DFT results

compound, case, functional, remark, result
"bare Si(111), with adatoms and rest atoms (2×2)", "surface Si atom (bonded to 3 Si, and to C of the adsorbate; 1.0 Å below the adsorbate-free surface's top heavy atom) beside intact adsorbed aniline, coverage 0.65 per nm²", r²SCAN+rVV10, the real surface's full reconstruction is left out, length of the shortest silicon–silicon bond 2.34 Å; longest Si-Si bond distance 2.36 Å; Si(surface)-C(adsorbate) bond distance 2.01 Å
pristine C54 TiSi₂(001), "surface Si atom (bonded to 2 Si and 4 Ti, and to S of the adsorbate; level with the adsorbate-free surface's top heavy atom) beside intact adsorbed SO2, at a coverage of 0.64/nm²", r²SCAN+rVV10, "the thin slab distorts; the surface is metastable, as it has a lower form; at best metastable, as a reacted form is lower", length of the shortest silicon–silicon bond 2.46 Å; longest Si-Si bond distance 2.51 Å; Si-Ti bond length (min) 2.57 Å; largest bond length d(Si–Ti) 2.91 Å; Si(surface)-S(adsorbate) bond distance 2.34 Å